With r2SCAN+rVV10 with HSE06 band edges, we obtain for Au(001) on YAlO3(010) (orthorhombic perovskite structure) an n-type Schottky barrier of 4.04 eV.

With r2SCAN+rVV10, we obtain for the 193Ir Mössbauer spectrum of La6Ir2TeSe3 (C2/m) an iridium quadrupole splitting Δ of 3.28 mm/s, a main component Vzz of the EFG tensor at Ir of 19.7 ×10²¹ V/m² and a (Vxx − Vyy)/Vzz at the Ir site of 0.71.

Calculations on Zn(0001) on a Ta3N5(110) (pseudobrookite structure) substrate with r2SCAN+rVV10 (remark: this method failed its lab check) yield a wetting angle θ of 74 degrees.

Calculations on electrons in hexagonal GeSb2Te4 (R-3m) with HSE06+SOC yield a Seebeck coefficient S at T = 300 K and doping concentration 1e+20 cm⁻³ of -69 uV/K.